According to LAK, zinc silicon nitride (ZnSiN2) (P-6m2, No. 187) has an electronic density of states near the Fermi level (within about 0.2 eV) of 0.266 states/eV per atom and a mean Fermi speed of 5.052 10⁵ m/s.
At the PBE level, FeB-type YNi shows an electronic density of states near the Fermi level (within about 0.2 eV) of 0.745 states/eV per atom.
At the LDA level, a 2D sheet of SnReS2Se2 shows an electronic density of states near the Fermi level (within about 0.2 eV) of 0.235 states/eV per atom.
According to PW91, ZrW2N3 (I4/mmm, No. 139) has an electronic density of states near the Fermi level (within about 0.2 eV) of 0.513 states/eV per atom.
According to PBEsol, AgGeAs (P4_2/mmc, No. 131) (remark: doubtful) has an electronic density of states near the Fermi level (within about 0.2 eV) of 0.251 states/eV per atom.
According to PBE, face-centered cubic tungsten has an electronic density of states near the Fermi level (within about 0.2 eV) of 1.321 states/eV per atom and a mean Fermi speed of 4.594 10⁵ m/s.
At the PBEsol level, KCuWCl6 (F-43m, No. 216) (in the KNaWCl6 lattice) shows an electronic density of states near the Fermi level (within about 0.2 eV) of 0.728 states/eV per atom.
According to PBEsol, BaSb2 (P2_1/m, No. 11) (-1.2% [001] uniaxial strain) (remark: doubtful) has an electronic density of states near the Fermi level (within about 0.2 eV) of 0.128 states/eV per atom.
According to PBEsol, ordered InSbP0.5As1.5 (Pmm2, No. 25) (sheared by +1.12% between the [010] and [001] axes) (remark: doubtful) has an electronic density of states near the Fermi level (within about 0.2 eV) of 0.278 states/eV per atom.
According to PBEsol, cadmium telluride (CdTe) (P6_3/mmc, No. 194) has an electronic density of states near the Fermi level (within about 0.2 eV) of 0.217 states/eV per atom and a mean Fermi speed of 4.857 10⁵ m/s.
At the PBEsol level, A15 Zr3Au (Pm-3n) shows an electronic density of states near the Fermi level (within about 0.2 eV) of 1.083 states/eV per atom.
According to PBE, AsSbSeTe2 (Imm2) has an electronic density of states near the Fermi level (within about 0.2 eV) of 0.547 states/eV per atom.